Calculated properties

We ran r2SCAN+rVV10 on the (10-14) surface of NaDyS2 (R-3m) and found that its specific surface energy is 0.64 J/m².

We ran r2SCAN on InGa₂AlO₆(010) surface (Cm, #8) and found that its specific surface energy is 1.61 J/m².